Calculated properties

According to HSE06+SOC, holes in ZnSc2O4 (Fd-3m) has a S at carrier concentration 1e+18 cm⁻³ and T = 600 K of 782 μV K⁻¹, a S at carrier concentration 1e+19 cm⁻³ and T = 600 K of 583 μV K⁻¹, a S at carrier concentration 1e+20 cm⁻³ and T = 600 K of 385 μV K⁻¹ and a S at carrier concentration 1e+21 cm⁻³ and T = 600 K of 193 μV K⁻¹. According to r2SCAN+U, Mn2FeGaO6 (P1) has a Mn-projected ⟨ωph⟩ of 279 cm^-1, a Fe-projected ⟨ωph⟩ of 239 cm^-1, a Ga-projected ⟨ωph⟩ of 219 cm^-1 and an O-projected ⟨ωph⟩ of 435 cm^-1.